formula & space group & system & functional & remark & result \\
\hline
CdMgSeS & R3m & n-type carriers & r²SCAN+SOC & - & Seebeck coefficient at 600 K (doping 1e+18 per cm³) -369 μV/K; Seebeck coefficient at 600 K (doping 1e+19 per cm³) -183 μV/K; Seebeck coefficient at 600 K (doping 1e+20 per cm³) -58 μV/K \\
MgGa2SnN4 & I-42m & holes & r²SCAN+SOC & - & Seebeck coefficient at 600 K (doping 1e+18 per cm³) 748 μV/K; Seebeck coefficient at 600 K (doping 1e+19 per cm³) 550 μV/K; Seebeck coefficient at 600 K (doping 1e+20 per cm³) 353 μV/K; Seebeck coefficient at 600 K (doping 1e+21 per cm³) 170 μV/K \\
In₂Cu₂TeS₃ & C2 & holes & r²SCAN+SOC & The undoped crystal's own electrons and holes change the coefficient by 10 μV/K or more up to 10¹⁹ per cm³ at 600 K and up to 10²⁰ at 900 K, and the second set's often at heavier doping and lower temperature too. Those values, of which some even have their sign reversed, hang on the gap, and on giving electrons and holes the same relaxation time. r2SCAN usually makes a gap too narrow. HSE06 gives these bands a gap of 1.01 eV & Seebeck coefficient at 600 K (doping 1e+18 per cm³) -80 μV/K; Seebeck coefficient at 600 K (doping 1e+19 per cm³) 440 μV/K; Seebeck coefficient at 600 K (doping 1e+20 per cm³) 304 μV/K; Seebeck coefficient at 600 K (doping 1e+21 per cm³) 136 μV/K \\
ThOS & P4/nmm & electrons & r²SCAN+SOC & - & Seebeck coefficient at 600 K (doping 1e+18 per cm³) -504 μV/K; Seebeck coefficient at 600 K (doping 1e+19 per cm³) -308 μV/K; Seebeck coefficient at 600 K (doping 1e+20 per cm³) -132 μV/K \\
BaP₈ & P1̄ & n-type carriers & HSE06+SOC & - & Seebeck coefficient at 600 K (doping 1e+18 per cm³) -619 μV/K; Seebeck coefficient at 600 K (doping 1e+19 per cm³) -422 μV/K; Seebeck coefficient at 600 K (doping 1e+20 per cm³) -232 μV/K; Seebeck coefficient at 600 K (doping 1e+21 per cm³) -82 μV/K \\
gallium niobate & Pnc2 & n-type carriers & HSE06+SOC & - & Seebeck coefficient at 600 K (doping 1e+18 per cm³) -842 μV/K; Seebeck coefficient at 600 K (doping 1e+19 per cm³) -644 μV/K; Seebeck coefficient at 600 K (doping 1e+20 per cm³) -446 μV/K; Seebeck coefficient at 600 K (doping 1e+21 per cm³) -249 μV/K \\
CsBaPS4 & Pnma & holes & HSE06+SOC & - & Seebeck coefficient at 600 K (doping 1e+18 per cm³) 678 μV/K; Seebeck coefficient at 600 K (doping 1e+19 per cm³) 480 μV/K; Seebeck coefficient at 600 K (doping 1e+20 per cm³) 282 μV/K; Seebeck coefficient at 600 K (doping 1e+21 per cm³) 92 μV/K \\
SnAl₂O₄ & Ama2 & n-type carriers & r²SCAN+SOC & - & Seebeck coefficient at 600 K (doping 1e+18 per cm³) -677 μV/K; Seebeck coefficient at 600 K (doping 1e+19 per cm³) -479 μV/K; Seebeck coefficient at 600 K (doping 1e+20 per cm³) -284 μV/K; Seebeck coefficient at 600 K (doping 1e+21 per cm³) -106 μV/K \\